First-principles data

* monoclinic In2BiSbSe4 (space group P2/m, no. 10), -0.8% biaxial strain in the (001) plane: r2SCAN unit-cell parameter a 7.285 angstrom, unit cell dimension b 4.204 angstrom, c-axis length 7.619 angstrom, theoretical density 6.576 g/cm³, average nearest-neighbour interatomic distance 2.979 angstrom, distance from bismuth to the closest atom in its first coordination shell 2.971 angstrom
* orthorhombic P2Te5 (space group Fdd2, no. 43): PBEsol unit-cell parameter a 11.73 angstrom, unit cell dimension b 24.95 angstrom, c-axis length 6.902 angstrom, theoretical density 4.604 g/cm³, average nearest-neighbour interatomic distance 2.531 angstrom